Calculated properties

Formula, Space group, Case, Method, E_f [eV]
monoclinic HfZrW₂C₄, "C2/m, #12", "Zr(W)×, 32-atom cell, chemical potentials of the pure elements", r2SCAN meta-GGA, -1.92